Computed values

Task: estimate the r2SCAN meta-GGA result for the iron rhodium zinc boride Fe₂Rh₅ZnB₂ [P4/mbm, no. 127].
Answer: B 2p PDOS per atom integrated over occupied states 2.4 and band center ε_2p − EF of occupied B states -4.99 eV

Task: estimate the r2SCAN meta-GGA result for Zr₃Pd₂Al intermetallic [P4/mmm, no. 123].
Answer: Drude plasma energy ħΩ_p 4.44 eV, root mean square (RMS) electron velocity on the Fermi surface 3.93 ×10⁵ m/s, ρ·λ 10.7 ×10⁻¹⁶ Ω m², minimum plasma energy ħω_p 4.43 eV, maximum plasma energy ħω_p 4.44 eV and resistivity–mean free path product along the best axis 10.3 ×10⁻¹⁶ Ω m²